DFT results

(100)-oriented SrScSn surface (P4/nmm, #129), 4.8 Å film; r2SCAN+SOC; density of electronic states g(E) within roughly 0.2 eV on either side of the Fermi level 1.666 states/eV per atom
(100)-oriented CaPtPdGa2 surface (P4/nmm, #129), 6.1 Å film; r2SCAN+SOC; surface energy σ 1.12 J/m^2
LaAuZn2In (I-4m2, #119); SevenNet-l3i5 (machine-learned potential); Hill-averaged shear modulus GH 17.57 GPa; isotropic Young's modulus in the Voigt–Reuss–Hill (VRH) scheme 48.68 GPa; elastic modulus C11 84.96 GPa; elastic modulus C12 59.79 GPa; elastic modulus C13 63.64 GPa; elastic modulus C33 96.10 GPa
Pd3AuSn2Sb6 (R-3), (0001) surface, 3.8 Å film; PBEsol; electron work function 4.59 eV